| compound | symmetry | system | functional | result |
|---|---|---|---|---|
| LaPtAs | I4_1md, No. 109 | - | DFT-PBEsol | E_f -1.28 eV atom⁻¹ |
| CoPtZn2 | Fm-3m, No. 225 | (110) face, 10.4 Å thick film | hybrid DFT (HSE06) | DOS near E_F (about ±0.2 eV) 0.284 states/eV per atom; spin polarization near the Fermi level -16.08 %; maximum atom-resolved spin moment 1.956 μB |
| Na2ZnSiSe4 | I-4, No. 82 | (100) face, 6.7 Å thick film | PET-MAD-S 1.6 (machine-learned potential) | specific surface energy 0.30 J/m^2 |
| TiSn3S7Te | P3m1 | As substituting for S (site 2 of 7), 1 in 21 | r2SCAN+D3(BJ) | lattice parameter along the a axis 3.654 Å; c lattice constant 23.98 Å; ⟨d⟩ from the doped site to its 3 NNs 2.661 Å; volumetric strain based on volume per atom -0.265 % |